When a N(F) center in cubic CaF2 is calculated with DFT-HSE06, the emission FWHM at 300 K for hole capture in charge state -1 is 0.78 eV.
We ran DD-RSH-CAM on F on O's site in B-Ta2O5 [C2/c] (on the 8f site with 2 Ta neighbours at a mean 1.92 Å) (remark: this method missed its lab check on levels) and found that its emission FWHM at 300 K for hole capture in charge state 0 is 0.70 eV.